| formula | symmetry | case | functional | remark | result |
|---|---|---|---|---|---|
| silver copper niobium selenide (AgCu₂NbSe₄) | P4̄2m | Mg at the Cu position | r2SCAN+rVV10 with HSE06 band edges | - | (+1/0) donor level above the valence band 1.38 eV; (+1/0) donor level below the conduction band 0.64 eV |
| Cu2In2Se3S | C2 | N on S's site | r2SCAN with HSE06 band edges | - | (0/−1) acceptor level above the valence band 0.04 eV; (0/−1) acceptor level below the conduction band 0.84 eV |
| dehydroxylated pyrophyllite (Al2Si4O11) | P-1 | Al on Si's site, site 2i at 0.41 0.14 0.3 | r2SCAN+rVV10 with HSE06 band edges | further charges may be stable | (0/−1) acceptor level above the valence band 2.08 eV; (0/−1) acceptor level below the conduction band 4.04 eV |
| (1 0 1) potassium cadmium trichloride surface | Pnma | Cl-terminated, with K beneath | r2SCAN+rVV10 | - | filled surface-state position with respect to the VB maximum 0.40 eV; half the trace of the surface stress tensor (tensile positive) 0.2 N/m |